r²SCAN predicts that a neutral Cr vacancy in Nb2CrB2 [P4/mbm] (30-atom cell) has a N(E) within ~0.4 eV of EF of 0.330 states/eV per atom.